Computed values

[rev-vdW-DF2] Me-amd* → CH3NC(CH3)NCH2* + H* on Al/Ru-terminated RuAl(110), Me-amd: N,N'-dimethylacetamidinate (remark: this method missed its lab check): barrier height from the adsorbed reactant to the transition state = 0.50 eV
[HSE06 on r2SCAN geometries] amorphous Ga-Zn oxide (Ga:Zn = 1:5), O atom (bonded to 4 Zn; 2.78 Å from the defect) at an O vacancy holding two H (charge 0; as two H on metals; the missing O was bonded to 4 Zn; nearest metals Zn at 1.6 Å, Zn at 2.1 Å, Zn at 2.1 Å, Zn at 2.7 Å and Zn at 3.5 Å) (remark: such values missed their lab check; a learned potential made the glass; includes a lasting rearrangement of the glass): nuclear quadrupole coupling constant C_Q of ¹⁷O = -1.12 MHz
[r2SCAN+rVV10] bare Ru(0001) surface, band of the wag of CH2 bonded to C and three Ru (one mode per cell) at the reacting site before the step ZnEt* → Zn* + Et* (earlier: ZnEt2 dissociates at its bond to Et), A_cell = 1.0 nm² (remark: not checked against measurements): integrated IR absorption intensity per cell, polarised along the surface normal = 0.4 km/mol
[r2SCAN meta-GGA] InP in F-43m, No. 216, ordered alloy with B on 1 of 8 In sites, electrically neutral F-43m cell of In7BP8, shear loading along [11-2] on (111), fully relaxed apart from the imposed shear: shear force per unit deformed area at 1.4% shear strain = 0.42 GPa, shear force per unit deformed area at 3.5% shear strain = 0.98 GPa, shear force per unit deformed area at 7% shear strain = 1.82 GPa, shear force per unit deformed area at 10.5% shear strain = 2.53 GPa, shear force per unit deformed area at 14% shear strain = 3.11 GPa, shear force per unit deformed area at 17.5% shear strain = 3.57 GPa
[r2SCAN meta-GGA] amorphous 5:1:3 indium-gallium-zinc oxide, In atom (bonded to 6 O; 3.63 Å from the defect) at an O vacancy holding one H (charge +1; as H on metal; the missing O was bonded to 3 In and 1 Zn; nearest metals Zn at 1.9 Å, In at 2.1 Å, In at 2.2 Å, In at 2.8 Å and Zn at 3.0 Å) (remark: such values missed their lab check, which had only other elements; a learned potential made the glass): nuclear quadrupole interaction constant C_Q(¹¹⁵In) = -210 MHz, EFG asymmetry parameter η = 0.64
[HSE06 hybrid DFT] m-ZrO2, As-for-O substitution (As_O), O site with 3 Zr ligands, mean bond length 2.09 Å, net spin moment 0 μB when the charge is +7 and 1 μB when it is +6 (remark: it has rearranged away from the named sites; one charge is never the lowest (negative U); an unsure charge correction; such energies were too low in their lab check): vertical PL energy, conduction band electron captured by the defect at q = +7 = 0.85 eV, Franck-Condon photoionization energy for electron release from charge +6 = 5.11 eV
[r2SCAN on HSE06 geometries] BN in F-43m, O on N's site next to a vacancy of B, charge -1, spin 1/2, about Cs symmetry, nucleus: B with 4 N at 1.52 to 1.59 Å, 1.52 Å from the atom with the most spin, mean of 2 alike (remark: in a test radical the isotropic part was over 25% off the all-electron value): a_iso(¹¹B) = -19.2 MHz, ¹¹B anisotropic hyperfine constant b (A∥ = a + 2b) = 2.61 MHz
[HISS + one-dimensional multiphonon theory with HSE06 coupling] α-GaN, As–B complex (As_N–B_Ga), total spin moment of 0 μB in the +2 charge state and 1 μB in the +1 charge state (remark: one vibration describes it poorly; such values missed their lab check badly, and real capture can be far faster): direct multiphonon hole capture cross-section at 300 K, charge state +1 = 8.1e-16 cm²
[DD-r2SCAN] θ-Al2O3, vacancy on the O sublattice (V_O), 3-fold Al-coordinated O site, mean distance 1.79 Å, total magnetic moment 1 μB for q = +1 and 0 μB for q = 0, metastable configuration for q = +1 (remark: one charge is never the lowest (negative U); such barriers missed their lab check, and real ones can be far lower): classical activation energy for electron capture at charge +1, from the CC diagram = 1.45 eV, Marcus-theory energy barrier to electron capture, initial charge +1 = 1.40 eV, classical hole capture barrier at charge 0 from the configuration coordinate diagram = 1.06 eV, Marcus-theory energy barrier to hole capture, initial charge 0 = 0.88 eV
[r2SCAN meta-GGA] V_O+SH near the interface of amorphous Al2O3 on amorphous InGaZnO4, 0.2 Å from interface 1 on the amorphous InGaZnO4 side (remark: one site in one model; the glass itself may hold the carrier; the passivant doesn't stay bonded at the defect; an unsure charge correction; the same calculation in HSE06 missed its lab check): +5/+3 CTL referenced to the VBM of amorphous InGaZnO4 = 0.85 eV
[ωB97M-V/SMD//B3LYP-D4] breaking of the Si–N bond by two molecules of aqueous HF in a Si(NHSiH3)(OH)2-NHSiH3 cluster representing silicon nitride, 3 extra explicit H2O, [preassociated etchant] = 1 M, associative mechanism (remark: this method missed its lab check): complexation free energy at 25 °C (reactant complex minus separated reactants) = 18.0 kJ mol⁻¹, activation free energy from the separated reactants to the first transition state (Si–F bond formation) at 25 °C = 43.5 kJ mol⁻¹, Gibbs free energy at 25 °C of adduct intermediate Int1 referenced to the infinitely separated reactants = -6.8 kJ mol⁻¹, G_rel of intermediate 2 (adduct, 25 °C, reference: reactants at infinite separation) = -8.3 kJ mol⁻¹, Gibbs energy at 25 °C of the second transition state, where the silicon–nitrogen bond breaks, referenced to infinitely separated reactants = -3.3 kJ mol⁻¹, Gibbs free energy change from the separated reactants to the product complex at 25 °C = -43.7 kJ mol⁻¹
[r2SCAN meta-GGA] TiN in Fm-3m, No. 225, free-standing 1.06 nm thick (100) film, 5-atomic-layer slab, ordered F adsorption on the top side at a coverage of 5.6 × 10¹⁴ atoms/cm²: relaxed interlayer spacing d_1,2 (layers numbered from the top) = 2.138 Å, relaxed interlayer spacing d_2,3 (layers numbered from the top) = 2.138 Å, relaxed interlayer spacing d_3,4 (layers numbered from the top) = 2.125 Å
[optB88-vdW//rev-vdW-DF2] adsorbed TiF4 on Al-terminated Al3Ti(110) carrying 15.0 pre-adsorbed F per nm², lateral cell area: 1.4 nm² (remark: the same calculation in rev-vdW-DF2 missed its lab check on clean surfaces; the surface itself rearranges; an adsorbed state may be short-lived; the layer has a lower arrangement that the search missed; may include a further rebuilding of the surface; it binds differently on the clean surface): ΔE_ads relative to the clean surface (positive = weaker adsorption) = 2.01 eV
[RPBE] Ge•(Si₂Ge) dangling bond near the relaxed Si0.5Ge0.5(001)/SiO2 boundary, 0.9 Å into the Si0.5Ge0.5 from interface 1, total charge 0, reaction: Ge-H → bare Ge + H in a nearby bond (remark: one path at one site in one model; the same calculation in HSE06 missed its lab check): activation energy of the forward reaction = 1.87 eV
[HSE06 on r2SCAN geometries] aminated m-HfO2(001) with 3.8 NH2 and 3.8 OH per nm², all in bridging positions, recoil ejection of O from the surface, O atom 1.25 Å below the topmost atom, with 2 O-Hf bonds to the surface, recoil along the outward surface normal, 1.06 nm² cell, 0 K (remark: not checked against measurements): single-point removal energy of neutral O with no geometry optimization = 9.31 eV
[r2SCAN on HSE06 geometries] sinoite (Si2N2O), Al–N complex (Al_Si–N_O), charge 0, spin 1, about C1 symmetry, nucleus: N with 3 Si at 1.70 to 1.74 Å, 2.73 Å from the atom with the most spin: ¹⁴N nuclear quadrupole coupling constant = -1.71 MHz, N↑ − N↓ in the atom's Voronoi cell = 0.075 electrons